Computed values

At the PET-MAD-S 1.6 (machine-learned potential) level, MgYAu2Cd2 (P-3m1) (+1% biaxial strain in the (0001) plane) shows a lowest ω_opt(Γ) (< 0 if imaginary) of 46.64 1/cm.
According to HSE06 hybrid DFT, ZrAgGa (P63/mmc) has an average DOS within approximately ±0.4 eV of the Fermi level of 0.577 states/eV per atom.
At the r2SCAN meta-GGA level, Ca3MgAg2 (P4/mmm) shows a ρ_0λ along c of 12.15 10⁻¹⁶ Ω m².
According to r2SCAN meta-GGA, the lanthanum nickel phosphide LaNiP (I41md, No. 109) has a calculated energy band gap of 0.00 eV.
At the HSE06 hybrid DFT level, intermetallic Hf5Ru3 (P4/mmm, No. 123) shows a formation energy from the elements of -0.69 eV/atom.
According to GW (G₀W₀@HSE06), the magnesium aluminum gallium oxide MgAlGaO4 (Imma, No. 74) has a calculated E_g (direct) of 6.568 eV.
At the PET-OMAD-S (machine-learned potential) level, Sc2S2Te (Immm, No. 71) ((100) biaxial strain, ε = +1.5%) shows an atomic volume of 24.7 Å^3/atom.
At the MS0 level, rhombohedral Ni3C shows an atomic volume of 9.5 Å^3/atom.
At the PET-MAD-S 1.6 (machine-learned potential) level, the sodium beryllium arsenide NaBeAs (P-6m2, No. 187) shows a G_VRH of 33.18 GPa, a Hill-averaged Young's modulus of 79.81 GPa, a C11 of 159.7 GPa, a C12 of 32.67 GPa, a C13 of 1.59 GPa and a C33 of 63.39 GPa.
According to PBEsol+DMFT, Sr2NbO4 (I4/mmm) (-1% uniaxial strain along [110]) has a maximum dynamically screened moment of a d shell in the paramagnetic state of 0.371 μ_B, a maximum instantaneous local moment of a d shell of 1.493 μ_B and a quasi-particle mass in units of the bare band mass of 1.409.
According to PET-OMat-S (machine-learned potential), LiAg2NbSe3S (Cm) has a v_t (polycrystal) of 1.462 km s⁻¹ and a Θ_D (elastic) of 156.6 K.
At the r2SCAN meta-GGA level, the magnesium zinc oxide Mg2ZnO3 (Immm, No. 71) (+2.4% shear, axes [010] and [100]) shows a directionally averaged lattice thermal conductivity κ_L at 300 K of 17.96 W m⁻¹ K⁻¹ and an orientation-averaged phonon thermal conductivity at 300 K for isotopically pure material of 18.45 W m⁻¹ K⁻¹.
At the r2SCAN meta-GGA level, the titanium gold silicide TiAuSi2 (P4/mmm, No. 123) shows an atomic volume of 15.0 Å^3/atom.
At the HSE06 hybrid DFT level, the yttrium zirconium nitride Y2ZrN3 (P-3m1, No. 164) (at a pressure of 8 GPa) shows an average DOS within approximately ±0.2 eV of the Fermi level of 0.156 states/eV per atom.
According to HSE06 hybrid DFT, Tl2MgCaBrCl5 (P1, No. 1) (remark: doubtful: it includes the strain energy of another functional's geometry) has an energy of mixing ΔE_mix (reference states: CaMgTl2Cl6 and CaMgTl2Br6, both in space group R-3) of -1.393 meV atom⁻¹.
According to DFT-LDA, VGa (Cmmm) has an average DOS within approximately ±0.2 eV of the Fermi level of 0.687 states/eV per atom, a Fermi velocity averaged over the Fermi surface of 4.123 10⁵ m/s, a G_VRH of 63.86 GPa, a Hill-averaged Young's modulus of 171.1 GPa, a Poisson's ratio (Hill) of 0.340 and a polycrystalline longitudinal elastic wave velocity v_l of 5.888 km s⁻¹.
At the HSE06 hybrid DFT level, PtTi2SSe5 (P3m1, No. 156) (at a pressure of 4 GPa) shows an average DOS within approximately ±0.2 eV of the Fermi level of 0.102 states/eV per atom.
According to HSE06 hybrid DFT, the osmium palladium phosphide OsPdP (F-43m, No. 216) has a lowest ω_opt(Γ) (< 0 if imaginary) of 228.2 1/cm.
According to MACE-MPA-0 (machine-learned potential), Ta5Pd2 (I4/mmm) (+2.4% biaxial strain in the (001) plane) has a lowest ω_opt(Γ) (< 0 if imaginary) of 55.23 1/cm.
At the DFT (PBEsol) level, the magnesium tin selenide Mg3SnSe4 (Cmmm, No. 65) shows an atomic volume of 22.0 Å^3/atom.
According to r2SCAN meta-GGA, the niobium titanium carbide NbTi3C4 (Cmmm, No. 65) has an average DOS within approximately ±0.2 eV of the Fermi level of 0.230 states/eV per atom.
According to HSE06 hybrid DFT, Zn3Be2S3Se2 (R3m, No. 160) has a calculated energy band gap of 3.31 eV.
At the r2SCAN meta-GGA level, H2MgO2 (Cm, No. 8) shows a mean high-frequency relative permittivity of 2.544 and an orientationally averaged refractive index in the long-wavelength limit of 1.595. When H2MgO2 (brucite, P-3m1) is measured, the electronic permittivity is 2.5 (single crystal, along c, square of measured refractive index) and the refractive index is 1.58 (at 589 nm).
At the DFT-LDA level, intermetallic Ti2IrAl3 (R-3m, No. 166) shows an average DOS within approximately ±0.2 eV of the Fermi level of 0.830 states/eV per atom.